Calculated properties

crystal	space group	system	functional	remark	calculated band gap [eV]	lab value
ordered Mg0.75Hg0.25Te	P-43m, no. 215	-	LDA	-	1.17	-
Ge2N2O	I4/mmm, no. 139	-	HSE06	doubtful	0.55	-
InSiTe3	P-31m, no. 162	-2.4% strain applied along the [1-100] axis	HSE06+D3	-	0.99	-
Sr2Pt2Si5Ge	Amm2, no. 38	-	HSE06	-	0.00	-
BSiPN4	R3, no. 146	+4.5% isotropic strain within the (10-10) plane	r2SCAN+D4	-	4.35	-
Mg4N2Se	Cmcm	-	GW (G₀W₀@r2SCAN)	-	2.12	-
SnHgSeTe	Pmc21	-	r2SCAN+rVV10	-	0.00	-
C	Fd-3m	+1.2% uniaxial strain along [111]	HSE06	-	5.34	unstrained C (diamond, Fd-3m): band gap = 5.4 eV (0 K)